DFT results

1. Sr2CoWS6 [Fm-3m], at a pressure of 2 GPa: PBE (remark: doubtful) density of states N(E) averaged over approximately EF ± 0.2 eV 0.419 states/eV per atom, spin polarization near the Fermi level 1.71 %
2. cubic MoC [Fm-3m]: LDA (VWN) density of states N(E) averaged over approximately EF ± 0.2 eV 0.621 states/eV per atom, average electron speed at the Fermi level 5.994 10⁵ m/s
3. ε-TiH2 [I4/mmm]: rSCAN density of states N(E) averaged over approximately EF ± 0.2 eV 0.335 states/eV per atom, average electron speed at the Fermi level 2.777 10⁵ m/s
4. Fe2NiNO [I4mm], biaxially strained by -2.4% in the (100) plane, cell otherwise fixed: PBE density of states N(E) averaged over approximately EF ± 0.2 eV 0.875 states/eV per atom, spin polarization near the Fermi level -45.80 %, largest local spin magnetic moment μ_spin 3.362 Bohr magnetons, total energy per atom referenced to zero strain 16.22 meV atom⁻¹, average in-plane stress (σxx + σyy)/2 (tensile > 0) -10.77 GPa
5. PtSb [F-43m]: PBEsol density of states N(E) averaged over approximately EF ± 0.2 eV 0.685 states/eV per atom, average electron speed at the Fermi level 8.098 10⁵ m/s, structural energy difference relative to the P63/mmc form 366.6 meV atom⁻¹
6. SiGa [I-4m2]: r2SCAN+rVV10 density of states N(E) averaged over approximately EF ± 0.2 eV 0.393 states/eV per atom, average electron speed at the Fermi level 12.23 10⁵ m/s
7. PbGeCS [P3m1], -1% biaxial strain in the (0001) plane: PBEsol+D3(BJ) (remark: doubtful) density of states N(E) averaged over approximately EF ± 0.2 eV 0.117 states/eV per atom
8. ZrTaSi2 [Pmmm], at a pressure of 8 GPa: PBE density of states N(E) averaged over approximately EF ± 0.2 eV 0.528 states/eV per atom
9. Pd3Ni3GeSi2 [P-6]: PBEsol density of states N(E) averaged over approximately EF ± 0.2 eV 0.248 states/eV per atom
10. SnCdTe2 [P-6m2], at a pressure of 4 GPa: revPBE density of states N(E) averaged over approximately EF ± 0.2 eV 0.448 states/eV per atom
11. Cd [P6/mmm]: PBE density of states N(E) averaged over approximately EF ± 0.2 eV 0.414 states/eV per atom
12. HfCoNiSi2 [I-4m2], -0.8% biaxial strain in the (001) plane: WC density of states N(E) averaged over approximately EF ± 0.2 eV 0.730 states/eV per atom